DFT results

Within AK13, magnesium silicon nitride (Cm) (remark: doubtful) is found to have a directionally averaged hole effective mass (harmonic mean) of 1.530 m_0.